First-principles data

BaBi2In3 (space group C2/m, #12) | r2SCAN+rVV10 | shear modulus: 13.6 GPa | Young's modulus E: 35.7 GPa | Poisson ratio: 0.31 | density ρ: 7.72 g/cm^3 | B: 31.8 GPa | A^U: 1.2